SrSnP (100) (P4/nmm, tetragonal), d_slab = 4.3 Å by SevenNet-l3i5 (machine-learned potential) => surface energy 0.54 J/m²
YLuSc2O6 (R3, rhombohedral) by DFT (PBEsol) => volume 13.2 Å³ per atom
Pt2NiPd2 (Cm, monoclinic) by DFT (LDA) => net moment 0.30 μB per atom
CoNiAl2 (Pmma, orthorhombic) by DFT (r2SCAN) => density of states within about 0.2 eV of the Fermi level 0.530 states/eV per atom
ScAlN2 (Pmmn, orthorhombic) by DFT (PBEsol) => volume 9.8 Å³ per atom
InGa5N6 (Cm, monoclinic), neutral V_{N} (site 1 of 6), 36 atoms per supercell, pure elements as reference by PET-OMat-S (machine-learned potential) => defect formation energy 1.40 eV
Zr2N (P42/mnm), (100) surface, 13.4 Å film by DFT (r2SCAN) => surface energy 2.54 J/m²
TiCoNiSi6 (P3m1), Cu substituting for Co, 1 in 4 by DFT (PBE) => substitution energy 2.06 eV
Cu (001) (Fm-3m, cubic), d_slab = 14.3 Å by DFT (PBEsol) => surface energy 1.84 J/m² [measured: Cu (fcc, Fm-3m): mean surface energy 1.75 J/m²]
NbW2MoSe8 (Pmm2, orthorhombic), Cl_{Se} (site 1 of 4), sublattice concentration 1/16 by r2SCAN+D3(BJ) => substitution energy 0.42 eV
Ag, (0001) slab, ~10 Å thick, outermost Ag replaced by Au by DFT (r2SCAN) => work function 5.04 eV
CaBi2, (001) film, about 9 Å thick, with La for the outermost Ca by DFT (r2SCAN) => work function 3.52 eV
CoNiAs2 (P-3m1, trigonal) by DFT (PBE) => volume 14.1 Å³ per atom
rock-salt NbC (Fm-3m) by LAK => density of states within about 0.4 eV of the Fermi level 0.351 states/eV per atom
CsCl-type ZrOs (110), d_slab = 9.3 Å by DFT (PBE) => surface energy 2.34 J/m²
TaSiC2 (R3m, rhombohedral), P_{C} (next to 3 Si and 1 Ta), sublattice concentration 1/14 by MS2 => density of states within about 0.4 eV of the Fermi level 0.311 states/eV per atom